Calculated properties

ωB97M-V/SMD//B3LYP-D4 with no outer waters run on aqueous [Cu(H2O)6]²⁺ ion, octahedral, S = 1/2 finished: lowest Cu–H2O bond order (Wiberg) = 0.07, largest Wiberg index between copper and any aqua ligand = 0.18